Calculated properties

crystal  case  functional  remark  ⁶⁷Zn quadrupolar coupling constant C_Q [MHz]
amorphous InGaZnO$_{4}$  Zn atom (bonded to 4 O; 2.53 Å from the defect) at an O vacancy holding two H (charge +2; as one H on metal and a hydroxyl; the missing O was bonded to 2 In and 1 Ga; nearest metals Ga at 1.8 Å, In at 2.1 Å, In at 3.0 Å, Ga at 3.7 Å and Ga at 3.7 Å)  HSE06 on r2SCAN geometries  such values missed their lab check; a learned potential made the glass  -32.2